{"compound": "HfZr3O8", "space_group": "Cm", "method": "PBEsol", "computed widest gap near the Fermi level [eV]": 3.970, "computed gap between filled and empty levels [eV]": 3.970}
{"compound": "ThSi2-type YSi2", "space_group": "I41/amd", "system": "Pb substituting for Si, 1 in 20", "method": "r2SCAN", "density of states within about 0.4 eV of the Fermi level [states/eV per atom]": 0.382}
{"compound": "ScTiMn4", "space_group": "F-43m", "system": "neutral Sc vacancy (VSc), 24-atom supercell, elemental reference states", "method": "AM05", "remark": "doubtful: it includes the strain energy of another functional's geometry", "defect formation energy [eV]": 5.1}
{"compound": "Nb2Pt2S7Br", "space_group": "Cm", "system": "closely spaced impurity pair", "method": "HSE06+D3(BJ)", "remark": "doubtful: it includes the strain energy of another functional's geometry", "interaction energy of the pair (negative for attraction) [eV]": 1.040}
{"compound": "(110) FeCoPt4Ni4 surface", "space_group": "P4mm", "system": "3.8 Å thick", "method": "PBEsol", "surface energy [J/m2]": 2.5}
{"compound": "Ga4Se3S", "space_group": "Pmn21", "method": "PBEsol+D3", "computed widest gap near the Fermi level [eV]": 1.091, "computed gap between filled and empty levels [eV]": 1.091}
{"compound": "RuO3", "space_group": "P6322", "system": "(11-20) surface, 11.8 Å film", "method": "r2SCAN", "work function [eV]": 6.8}
{"compound": "Pb7Se2Te5", "space_group": "P-1", "system": "Sn substituting for Pb (site 1 of 4), 1 in 14", "method": "r2SCAN", "substitution energy [eV]": 0.5}